Task: estimate the GGA-PBEsol result for the (0001) surface of C40 TaSi2 [P6222] (10.9 Å film).
Answer: surface energy γ 2.62 J m⁻²

Q: What does LDA give for MnRh(1 1 0) [Pm-3m] (12.5 Å film)?
A: The surface energy γ is 2.43 J m⁻².

Task: estimate the GGA-PBE result for LaAl2Ge2(11-20) [P-3m1] (6.5 Å film).
Answer: surface energy γ 0.82 J m⁻²

Q: What does SevenNet-0 (machine-learned potential) give for La4BiSb(1 0 0) [I4mm] (7.0 Å film)?
A: The surface energy γ is 0.50 J m⁻².

Q: What does GGA-PBE give for ordered Zr0.5Ti0.5Si2(1 1 0) [C2/m] (10.5 Å film) (remark: doubtful: it includes the strain energy of another functional's geometry)?
A: The surface energy γ is 1.80 J m⁻².

Task: estimate the MACE-MPA-0 (machine-learned potential) result for the (10-11) surface of ilmenite-type ZnSnO3 [R-3] (8.9 Å film).
Answer: surface energy γ 1.52 J m⁻²

Task: estimate the GGA-PBEsol result for Al2NP(11-20) [P3m1] (15.7 Å film) (remark: doubtful: it includes the strain energy of another functional's geometry).
Answer: surface energy γ 0.17 J m⁻²

Q: What does GGA-PBE give for CaSn(1 0 0) [Cmcm] (4.8 Å film)?
A: The surface energy γ is 0.82 J m⁻².

Q: What does PET-OMat-S (machine-learned potential) give for PtAg3Cu4(11-20) [R3m] (6.8 Å film)?
A: The surface energy γ is 1.19 J m⁻².

Task: estimate the GGA-PBE result for the (111) surface of cubic Ag2O [Pn-3m] (8.3 Å film).
Answer: surface energy γ 0.48 J m⁻²

Q: What does PBEsol+D3(BJ) give for monoclinic Ga2O3(1 0 0) (6.0 Å film) (remark: doubtful: it includes the strain energy of another functional's geometry)?
A: The surface energy γ is 0.97 J m⁻².

Q: What does GGA-PBE give for chalcopyrite ZnSiAs2(1 1 0) (4.0 Å film) (remark: doubtful: it includes the strain energy of another functional's geometry)?
A: The surface energy γ is 0.53 J m⁻².

Q: What does MACE-MPA-0 (machine-learned potential) give for Fe3NiB2(1 1 0) [Fmm2] (7.2 Å film)?
A: The surface energy γ is 2.65 J m⁻².

Task: estimate the PET-OMat-S (machine-learned potential) result for the (110) surface of chalcopyrite AgInSe2 [I-42d] (4.4 Å film).
Answer: surface energy γ 0.22 J m⁻²

Task: estimate the GGA-PBE result for NaLaGa8(0 1 0) [C2/m] (8.9 Å film).
Answer: surface energy γ 0.63 J m⁻²

Q: What does GGA-PBEsol give for YScInN3(0 1 0) [Imm2] (4.7 Å film)?
A: The surface energy γ is 0.98 J m⁻².

Q: What does GGA-PBEsol give for cubic AlN(1 1 0) [F-43m] (7.8 Å film) (remark: doubtful: it includes the strain energy of another functional's geometry)?
A: The surface energy γ is 2.46 J m⁻².

Q: What does PET-OMat-S (machine-learned potential) give for Ti2HgSn(1 1 0) [Pmmm] (4.8 Å film)?
A: The surface energy γ is 0.93 J m⁻².

Q: What does MACE-MPA-0 (machine-learned potential) give for PdIn(1 1 0) [Pm-3m] (11.5 Å film)?
A: The surface energy γ is 0.66 J m⁻².

Task: estimate the MACE-MPA-0 (machine-learned potential) result for the (10-10) surface of wurtzite GaN [P63mc] (13.9 Å film).
Answer: surface energy γ 1.50 J m⁻²

Task: estimate the LDA result for the (11-20) surface of CdSnSeTe [R3m] (4.3 Å film) (remark: doubtful: it includes the strain energy of another functional's geometry).
Answer: surface energy γ 0.29 J m⁻²

Task: estimate the PET-OMat-S (machine-learned potential) result for wurtzite AlP(11-20) [P63mc] (9.7 Å film).
Answer: surface energy γ 0.80 J m⁻²

Q: What does PET-MAD-S 1.6+D3(BJ) (machine-learned potential) give for ordered Sc0.5Al0.5N(1 1 0) [P4/mmm] (10.7 Å film)?
A: The surface energy γ is 1.57 J m⁻².

Task: estimate the PET-MAD-S 1.6 (machine-learned potential) result for the (11-20) surface of WMoB4 [R3m] (4.5 Å film).
Answer: surface energy γ 3.05 J m⁻²

Task: estimate the SevenNet-l3i5 (machine-learned potential) result for ordered GaAs0.75Sb0.25(0 1 0) [Cm] (6.1 Å film).
Answer: surface energy γ 0.46 J m⁻²

In experiments on W (Im-3m), the mean surface energy is 2.9 J/m².
Task: estimate the GGA-PBE result for bcc W(1 1 1) (4.6 Å film).
Answer: surface energy γ 3.51 J m⁻²

Task: estimate the WC result for the (11-20) surface of CuPt-ordered Ga2PAs [R3m] (8.0 Å film).
Answer: surface energy γ 0.74 J m⁻²

Q: What does PET-OMAD-S (machine-learned potential) give for ordered AlIn0.5Ga0.5O3(10-10) [P-3m1] (8.2 Å film)?
A: The surface energy γ is 1.12 J m⁻².

Q: What does PET-MAD-S 1.6 (machine-learned potential) give for β-SnF2(0 0 1) (8.2 Å film) (remark: doubtful: the cells may differ in a second way, such as a distortion that only some of them made, so their differences needn't come from the stated change)?
A: The surface energy γ is 0.09 J m⁻².

Task: estimate the GGA-PBEsol result for Zn3STe2(0 1 0) [Cm] (18.9 Å film) (remark: doubtful: it includes the strain energy of another functional's geometry).
Answer: surface energy γ 0.32 J m⁻²

Task: estimate the r²SCAN result for AlCu(1 0 0) [C2/m] (11.3 Å film).
Answer: surface energy γ 1.40 J m⁻²

As measured, Au (fcc, Fm-3m) has a mean surface energy of 1.4 J/m² (solid surface tension).
Q: What does LDA give for 2H-Au(0001) (21.9 Å film) (remark: doubtful: it includes the strain energy of another functional's geometry)?
A: The surface energy γ is 1.46 J m⁻².